crystal  symmetry  system  method  remark  E_vac − E_VBM [eV]  measured
In2AlSb2As  P3m1  (11-20) surface, 4.4 Å film  LDA  -  5.18  -
MoSe2  -  sheet  PBEsol  -  5.36  -
ε-GaTe  P-6m2  sheet, 1 layer  rev-vdW-DF2  -  5.53  GaTe (C2/m): ionisation energy = 4.95 eV
Zn5S3Se2  R3m, no. 160  (11-20) face, 7.6 Å film  PBE  -  5.88  -
Ga2AlAs3  P3m1, no. 156  (11-20) face, 4.0 Å film  PBE+D3  -  5.38  -
Al4TeSeS2  -  sheet  r2SCAN  doubtful  5.59  -
ZrO2  -  (100) film, about 8 Å thick, with Se for the outermost O  r²SCAN+rVV10  doubtful: the cells may differ in a second way, such as a distortion that only some of them made, so their differences needn't come from the stated change  6.79  -
InScZnO4  R3m, no. 160  (11-20) face, 6.8 Å film  PBEsol  -  5.48  -
InGaAlN3  P21  (001) surface, 9.8 Å film  PBE0@PBE  -  7.35  -
Ca2PbO4  Pbam, no. 55  (010) face, 9.9 Å film  PBE  -  5.24  -
GeTe  -  sheet  PBEsol  -  4.38  -
ZnSnO3  C2/m, no. 12  (001) face, 12.0 Å film  HSE06@PBE  -  9.03  -
rock-salt ZnO  Fm-3m, no. 225  (001) face, 10.7 Å film  PBE  -  5.07  ZnO (P63mc): ionisation energy = 7.82 eV (photothreshold)
MgHgZn2S4  P3m1, no. 156  (11-20) face, 5.9 Å film  PBEsol  -  6.10  -
B4N3P  Cm  (010) surface, 6.8 Å film  MS2  -  5.76  -
Gd2O3  -  (0001) film, about 12 Å thick, with Se for the outermost O  PBEsol  -  6.26  -